Calculated properties

At the RPBE//rev-vdW-DF2 level, an overlayer of OH on Si-terminated NiSi<sub>2</sub>(111) (1.15 nm² cell) (remark: not checked against measurements; the surface itself rearranges) shows a mean reaction energy per adsorbate for forming the adlayer from H<sub>2</sub>O(g) and H<sub>2</sub>(g), at 9.5 nm⁻² of -0.67 eV and a mean reaction energy per adsorbate for forming the adlayer from H<sub>2</sub>O(g) and H<sub>2</sub>(g), at 11.3 nm⁻² of -0.62 eV.
At the rev-vdW-DF2 with HSE06 band edges level, P<sub>i</sub> in 2H-MoTe<sub>2</sub> in P6<sub>3</sub>/mmc, no. 194 (with the pure elements as reservoirs) (remark: a lower state may be missing; not checked against measurements) shows an energy of defect formation with the Fermi level at the gap centre of 0.83 eV and an energetically most favorable charge state, Fermi level halfway between VBM and CBM of 1 e.
According to HSE06+rVV10 on r2SCAN+rVV10 geometries, isolated Ru atom on a suspended pristine 1T-HfSe<sub>2</sub> monolayer (remark: the same calculation in r2SCAN+rVV10 missed its lab check; may not be converged) has a −ΔE<sub>ads</sub> at the most stable site, relative to the free atom of 4.09 eV and a transition-state energy relative to the isolated atom, for passage through the sheet of -2.16 eV.
At the HSEsol level, Y on In's site in bixbyite In2O3 in Ia-3 (in its lowest form at each charge) (remark: not checked against measurements) shows a ΔV<sub>rel</sub> (q = +1, E<sub>F</sub> = E<sub>V</sub>) of 5.9 Å3 and a relaxation volume in charge state +1 with the Fermi level at the conduction band minimum of 11.5 Å3.
According to r2SCAN ΔSCF on HSE06+D3(BJ) geometries, an O atom (bonded to 4 Al at 1.83 to 2.06 Å; 3.1 Å into the amorphous Al2O3 from the interface) in a stack of a-Al<sub>2</sub>O<sub>3</sub>/1L-WSe<sub>2</sub> heterostructure (remark: atoms' shifts narrowly missed their lab check; one small model of the interface) has an O 1s CLS vs. mean BE inside a-Al<sub>2</sub>O<sub>3</sub> of 0.21 eV.
At the ωB97M-V//ωB97X-D3(BJ) level, the gas-phase dissociation CrO2Me2 → CrO2Me + CH3 (remark: not checked against measurements; unsure, as CCSD(T) disagrees; the double hybrid and the other functionals disagree) shows a BDE at 0 K of 2.23 eV.
At the DFT-PBEsol level, Sc-doped wurtzite AlN with Sc on 16.7% of cation sites ((0001) film at -3% biaxial strain, one quasi-random Al40Sc8N48 cell) (remark: not checked against measurements) shows an a-axis length of 3.092 angstrom and a c lattice parameter of 5.127 angstrom.
At the ωB97M-V//ωB97X-D3(BJ) level, the gas-phase dissociation GeH(NH2)⁻ → GeH + NH2⁻ (remark: not checked against measurements) shows a D(0 K) of 3.17 eV.
According to DFT-r2SCAN, P on O's site in beta-Ga2O3 in C2/m (charge -1, on the O site with 3 Ga at 1.84 to 1.94 Å) has a QTAIM charge of a single Ga atom 3.2 Å away from the defect centre of 1.99 e, a QTAIM charge of a single O atom 3.3 Å away from the defect centre of -1.30 e and a QTAIM charge of a single O atom 3.4 Å away from the defect centre of -1.31 e.
According to ωB97M-V//ωB97X-D3(BJ), gaseous W(C6H6)⁻ (anion of: (benzene)tungsten) (remark: a ground state's spin is unsure) has a ground-state multiplicity of 2.
According to DFT-r2SCAN, an O atom (bonded to 2 In and 2 Zn; 3.98 Å from the defect) at interstitial H (charge -1; as H on metal; nearest metals Ga at 1.6 Å, Zn at 2.6 Å, Zn at 2.9 Å, Zn at 3.0 Å and Zn at 3.0 Å) in amorphous In-Ga-Zn-O (In:Ga:Zn = 1:1:4) (remark: not checked against measurements; a learned potential made the glass; usually not the lowest form at this charge; without the cell's charged background, about 0.2 eV higher per unit of positive charge; with the core hole its sign may differ) has an initial-state O 1s core-level shift (CLS) from the mean O binding energy in the defect-free film of -0.39 eV and an initial-state O 1s core-level shift (CLS) from the same atom's binding energy in the pristine structure of -0.17 eV.
At the HSE06 on r2SCAN geometries level, an H atom (neighbours Ga at 1.69 Å (which has 3 O), Zn at 1.73 Å (2 O); nearest O at 2.72 and 2.74 Å) at an O vacancy holding one H (charge 0; as H on metal; the missing O was bonded to 1 Ga and 3 Zn; nearest metals Zn at 1.8 Å, Ga at 1.9 Å, Zn at 2.2 Å, Zn at 2.7 Å and Zn at 3.5 Å) in amorphous In-Ga-Zn-O (In:Ga:Zn = 1:3:6) (remark: not checked against measurements; a learned potential made the glass; it may ionize in a larger cell; this form is never the stable one in HSE06) shows an isotropic ¹H HFCC of 57.2 MHz, a ¹H hyperfine interaction along the principal axis of weakest coupling of 50.0 MHz, a ¹H A-tensor principal value (middle by absolute value) of 50.7 MHz and a ¹H hyperfine interaction along the principal axis of strongest coupling of 70.9 MHz.
According to r2SCAN+rVV10, CF3 adsorbed on bare CoSi2(111), ending in a Si-Co-Si trilayer (coverage 0.91 per nm², intact) (remark: at best metastable, as a reacted form is lower in r2SCAN+rVV10) has a q<sub>ads</sub> (Bader, net) of -0.74 e, an adsorbate-induced work-function shift, Δφ of 0.28 eV and a modulus of the adsorbate's Hirshfeld-projected spin magnetic moment of 0.00 Bohr magnetons.
According to rev-vdW-DF2, splitting of CH<sub>3</sub>NH* into co-products CH<sub>3</sub>* and NH* on the (110) face of tungsten has a carbon-nitrogen distance in the activated complex (bond being broken) of 1.93 angstrom, a magnitude of the imaginary frequency at the transition state in the rigid-slab approximation of 668 cm^-1, a net Bader charge on the adsorbate in the activated complex of -0.75 e and a ZPE correction to E<sub>a</sub>,fwd of -0.13 eV.
According to LAK on r2SCAN geometries, a Ga atom (bonded to 3 O; to 4 O without the defect; 2.42 Å from the defect) at an O vacancy holding one H (charge +1; as H on metal; the missing O was bonded to 2 Ga and 1 Zn; nearest metals Ga at 1.9 Å, Zn at 1.9 Å, Ga at 2.4 Å, Ga at 3.7 Å and Zn at 3.9 Å) in amorphous In-Ga-Zn-O (In:Ga:Zn = 1:3:2) (remark: such values missed their lab check; a learned potential made the glass) has a C_Q(⁷¹Ga) of 60.1 MHz.
At the r2SCAN+rVV10 level, La-doped wurtzite Ga<sub>0.75</sub>Sc<sub>0.25</sub>N with La on 16.7% of cation sites (stress-free, one quasi-random Ga28Sc12La8N48 cell) shows a cell volume normalised by the number of cation sites of 26.80 Å3, a lattice parameter ratio c/a of 1.560 and a ū (cell-averaged internal parameter) of 0.3900.